| Crystal | Space group | Case | Functional | Result |
|---|---|---|---|---|
| RuPdGa2 | P4/mmm, no. 123 | - | DFT-PBEsol | lowest q = 0 optical phonon frequency ν_opt (minus sign if imaginary) 117.5 cm^-1 |
| CdSO4 | Pmn21 | on the lattice of MgSO4 | DFT-HSE06 | average nearest-neighbor distance 1.572 Å; average nearest-neighbor distance at the 6-coordinate Cd site 2.238 Å |
| CuSi | Immm, no. 71 | pressure: 7.5 GPa | r²SCAN+rVV10 | density of electronic states g(E) within roughly 0.2 eV on either side of the Fermi level 0.230 states/eV per atom |
| Ca4Sn2SeS7 | Pm | - | DFT (LDA) | average volume per atom 21.9 Å³ per atom |